Simulation summary

1. Rh atom dissolved interstitially in amorphous GeSe, charge state q = +1, lowest-energy site per supercell, averaged over supercells: r²SCAN (remark: a learned potential made the glass) Bader charge of Rh -0.17 e, total magnetisation 0.0 μB
2. amorphous Ga-Zn oxide (Ga:Zn = 2:1), O atom (of those within 4 Å) whose 1s level changes most at an O vacancy (charge +2): LAK on r²SCAN geometries (remark: such values missed their lab check; a learned potential made the glass; some sites include a lasting rearrangement of the glass) site-averaged magnitude of C_Q for ¹⁷O (34 sites) 4.68 MHz, lower end of the range of ¹⁷O C_Q magnitudes across 34 sites 2.20 MHz, largest absolute ¹⁷O NQCC (C_Q) of 34 oxygen sites 6.97 MHz, 1σ variation over 34 sites in the unsigned ¹⁷O NMR quadrupolar coupling C_Q 1.19 MHz, unsigned ¹⁷O QCC (C_Q), avg. of the 14 O(2 Ga, 1 Zn) sites 4.94 MHz, unsigned ¹⁷O QCC (C_Q), avg. of the 3 O(2 Ga, 2 Zn) sites 2.54 MHz
3. La atom dissolved interstitially in amorphous CaMgSi2O6, q = +3, cell-to-cell mean: r²SCAN (remark: a learned potential made the glass) QTAIM charge of La at the transition state of migration 2.24 e, N↑ − N↓ at the saddle point of migration 0.0 μB, nearest-neighbor distance of La at the transition state of migration 2.27 Å, transition-state strain energy of the glass matrix for migration 7.21 eV
4. cubic O3Y2 (Ia-3, No. 206), silicon on the yttrium site, charge +2, C1 but nearly C2 symmetry, local vibrational mode: the highest of 4, mainly a stretch of O-Si: HSE06 at r²SCAN's lattice (remark: its lab check passed, but had no case like this) wave number within the harmonic approximation 802 cm⁻¹
5. Q³ α-cristobalite SiO2(101) surface (4.9 SiOH nm⁻²), band of the O-H stretch of weakly hydrogen-bonded OH bonded to Si (one mode per cell) at the reacting site before the step Si-O-H* + HfCl4 → Si-O-HfCl3* + HCl (earlier: SiCl4 binds at O-H and loses Cl as HCl, then H2O replaces the grafted group's Cl with OH, releasing HCl (three times)), cell area 1.6 nm²: rev-vdW-DF2 (remark: not checked against measurements) out-of-plane IR intensity per cell 2.5 km/mol
6. a-In2O3, O atom (bonded to 3 In; 3.31 Å from the defect) at interstitial H (charge -1; as a hydroxyl; nearest metals In at 2.5 Å, In at 2.6 Å, In at 2.7 Å, In at 2.9 Å and In at 3.0 Å): HSE06 on r²SCAN geometries (remark: such values missed their lab check; a learned potential made the glass; it may ionize in a larger cell; metals trap two of the electrons, and in HSE06 such forms are almost never as stable as charge +1) ¹⁷O QCC (C_Q) 4.17 MHz
7. amorphous indium gallium zinc oxide with an atomic ratio of In:Ga:Zn = 1:4:1, O atom (bonded to 2 Ga and 1 Zn at 1.84 to 2.08 Å), quenched sample no. 4, free of defects: r²SCAN (remark: such values missed their lab check; a learned potential made the glass) ¹⁷O QCC (C_Q) 5.15 MHz, η_Q 0.63
8. one Ti atom on free-standing monolayer 1H-MoSe2 with a vacancy of one Mo and all its six Se neighbours: r²SCAN+rVV10 (remark: not checked against measurements; may not be converged; the empty opening is metastable; leaving the opening costs more) permeation barrier across the sheet, referenced to the lowest-energy site 0.78 eV
9. beta-Ga2O3 (C2/m), Li on Ga's site, charge 0, spin 1, on the Ga site with 4 O at a mean 1.84 Å, about C1 symmetry, nucleus: O with 2 Ga at 1.89 to 2.01 Å and 1 Li at 1.94 Å, 2.98 Å from the atom with the most spin: r²SCAN on HSE06 geometries ¹⁷O quadrupole coupling constant -10.9 MHz, atomic spin population (Voronoi partitioning) 0.756 electrons
10. polar orthorhombic (Pca21) ZrO2 with Al on 6.25% of the cation sites and Cl on 3.12% of the anion sites, at zero stress, single quasirandom Zr30Al2O62Cl2 supercell without domain walls, tensor axes: 1 long axis, 3 along P (P = 0 in fluorite): r²SCAN (remark: not checked against measurements) elastic constant C44 78 GPa, elastic constant C55 49 GPa, elastic constant C66 92 GPa
11. MoN (Pnma, No. 62), vacancy-mediated zirconium diffusion, Mo-site substitution plus Mo vacancy, b < c < a cell convention: optB86b-vdW on r²SCAN geometries (remark: the same calculation in r2SCAN missed its lab check; the perfect host can distort, which makes this less sure; a structure wasn't relaxed in its final electronic state) extrinsic diffusion activation energy (fixed vacancy concentration) 2.84 eV
12. aqueous species WCl2(OH)4²⁻, octahedral, S = 1: B3LYP-D4/C-PCM with no outer waters bond distance R(W–Cl) 2.479 Å, bond distance between tungsten and the hydroxyl oxygen 2.029 Å